Computed values

Crystal, Case, Method, Average in-plane Young's modulus of the sheet [N/m]
PtSe2, free-standing 2D crystal, r²SCAN, 75.71
GaGeTe, sheet, PET-OMat-S (machine-learned potential), 89.58
TiSe2, free-standing 2D crystal, GFN1-xTB (tight binding), 34.73
WO2, sheet, PBE, 231.1
PbI2, free-standing 2D crystal, PBEsol, 13.35
C, free-standing 2D crystal, GFN1-xTB (tight binding), 346.1
ordered InSe0.5S0.5, free-standing 2D crystal, PBEsol, 53.03
AlBN2, sheet, PBEsol, 147.4